DFT results

crystal, symmetry, system, theory, calculated Eg [eV]
LiScC, F4̄3m, under uniaxial strain of -1% in the [111] direction, HSE, 1.70
K₂HfBr₆, C2/m, -, DD-RSH-CAM+SOC, 5.96
ScHfTaO6, P42nm, +3% uniaxial strain along [100], evGW0@r²SCAN, 5.40
ScZr₂Al, I4̄m2, -, r²SCAN, 0.00